Calculated properties

Compound & Case & Functional & Remark & Result \\
\hline
cyclo[CH2CH2CH2CH2CH2CH2CH2CH] adsorbed on Si-terminated IrSi(011) (axes b < a < c) & - & optB88-vdW//rev-vdW-DF2 & the same calculation in rev-vdW-DF2 missed its lab check & ΔE$_{form}$ (ref. CH$_{4}$(g) and H$_{2}$(g)) 4.73 eV \\
Ru(Me-amd) adsorbed on Al-terminated RuAl(100) & Me-amd: N,N'-dimethylacetamidinate & optB88-vdW//rev-vdW-DF2 & the same calculation in rev-vdW-DF2 missed its lab check & ΔE$_{f}$ [Ru(s), CH$_{4}$(g), NH$_{3}$(g), H$_{2}$(g) reference] 4.17 eV \\
SiHCl(ads) on TaSi$_{2}$(10-12) with Si termination & - & rev-vdW-DF2 & this method missed its lab check & ΔE$_{form}$ with SiH$_{4}$, HCl and H$_{2}$ gases as the energy reference -1.67 eV \\
P2/Ir(211) & - & r²SCAN+rVV10//rev-vdW-DF2 & the same calculation in rev-vdW-DF2 missed its lab check; a pose with a barely broken bond is lower; some starts fell apart, so it may be short-lived & ΔE$_{form}$ (ref. PH$_{3}$(g) and H$_{2}$(g)) -4.50 eV \\
substitutional N at the O site in low-density amorphous InGaZnO$_{4}$ (ρ = 5.24 g/cm³) & at an O site originally bonded to Zn at 1.99 Å, Zn at 2.00 Å, In at 2.05 Å, In at 2.16 Å, Fermi level at the conduction band minimum, against ½N2 and ½O2 & HISS & a learned potential made the glass; not checked against measurements, and a related check on crystals missed; one site in one model & energy required to form the defect in charge state +1 6.24 eV; energy required to form the defect in charge state -1 3.60 eV \\
H-occupied O vacancy in amorphous In-Ga oxide with In:Ga = 1:2 & mean over 5 sites with 3 Ga around the site, Fermi level at the conduction band minimum, against ½O2 and ½H2 & hybrid DFT (HSE06) & a learned potential made the glass; not checked against measurements; some of its traps are shallow in r2SCAN, and may ionise in a larger cell & energy required to form the defect in charge state -1 4.60 eV \\
an interstitial O2 molecule in amorphous In-Zn oxide (In:Zn = 2:1) & at a site beside a void where it rests at charge 0 as a triplet O2 molecule, with O bonded to Zn at 2.18 Å, In at 2.62 Å, and O bonded to In at 2.59 Å, Fermi level at the conduction band minimum, against O2 gas & DD-PBE0 & a learned potential made the glass; not checked against measurements, and a related check on crystals missed; without dispersion; one site in one model & energy required to form the defect in charge state 0 2.06 eV; energy required to form the defect in charge state -2 0.60 eV \\
MoH(EtCp) adsorbed on Mo(110) & - & optB88-vdW//rev-vdW-DF2 & the same calculation in rev-vdW-DF2 missed its lab check & formation energy with Mo(s), CH$_{4}$(g) and H$_{2}$(g) as reference states 4.99 eV \\
CH/Ru(0001) & - & RPBE//rev-vdW-DF2 & the same calculation in rev-vdW-DF2 missed its lab check & ΔE$_{form}$ (ref. CH$_{4}$(g) and H$_{2}$(g)) 0.87 eV \\
N occupying the oxygen site in amorphous 4:2:3 In-Ga-Zn oxide & at an O site originally bonded to Ga at 1.88 Å, Zn at 2.05 Å, Zn at 2.06 Å, In at 2.41 Å, Fermi level at the conduction band minimum, against ½N2 and ½O2 & HISS & a learned potential made the glass; not checked against measurements, and a related check on crystals missed; one site in one model & energy required to form the defect in charge state +1 6.06 eV; energy required to form the defect in charge state -1 3.11 eV \\
interstitial O in amorphous In-Ga-Zn oxide (In:Ga:Zn = 5:1:3) & at a site where it rests at charge 0 as a peroxide ion, with O bonded to Ga at 1.87 Å, In at 2.20 Å, and O bonded to Zn at 1.98 Å, Zn at 2.07 Å, Fermi level at the conduction band minimum, against ½O2 & DFT (r2SCAN) & a learned potential made the glass; not checked against measurements, and a related check on crystals missed; a single hole may be bound too weakly; one site in one model & energy required to form the defect in charge state -1 0.55 eV \\
peroxide O-O bond arising from self-trapping of holes (net charge +2) in the amorphous Ga$_{2}$O$_{3}$ network & on atoms within a few Å of an O site at the top of the valence band, originally bonded to Ga at 1.84 Å, Ga at 1.90 Å, Fermi level at the conduction band minimum, against the perfect film & HISS & a learned potential made the glass; not checked against measurements, and a related check on crystals missed; one site in one model; includes a lasting rearrangement of the glass & energy required to form the defect in charge state +2 5.72 eV \\
Ti(NH$_{2}$)I on the N/Ti-terminated (100) surface of TiN & - & r²SCAN+rVV10//rev-vdW-DF2 & the same calculation in rev-vdW-DF2 missed its lab check & ΔE$_{f}$ [Ti(s), HI(g), NH$_{3}$(g), H$_{2}$(g) reference] -3.21 eV \\
interstitial F in non-crystalline In-Zn oxide of metal ratio In:Zn = 1:2 & at a site where it rests at charge -1 as a fluoride ion, with F bonded to In at 2.16 Å, In at 2.23 Å, Fermi level at the conduction band minimum, against ½F2 & hybrid DFT (HSE06) & a learned potential made the glass; not checked against measurements; one site in one model & energy required to form the defect in charge state -1 -3.05 eV \\
an O vacancy holding one H in amorphous In-Ga oxide (In:Ga = 1:1) & mean over sites, Fermi level at the conduction band minimum, against ½O2 and ½H2 & HISS & a learned potential made the glass; not checked against measurements & energy required to form the defect in charge state +1 3.88 eV \\
cyclo-C(CH$_{3}$)(O)CHCHCHCH adsorbed on Rh(211) & - & rev-vdW-DF2 & this method missed its lab check & ΔE$_{form}$ with CH$_{4}$, H$_{2}$O and H$_{2}$ gases as the energy reference 4.87 eV \\